Crystal	Space group	System	Method	Electron work function [eV]
ReMo₂Se₆	Cm	atomically thin sheet, layer count 2	r²SCAN+SOC	4.1
TaAuAg (110) surface	No. 129	8.1 Å film	vdW-DF3-opt2	4.8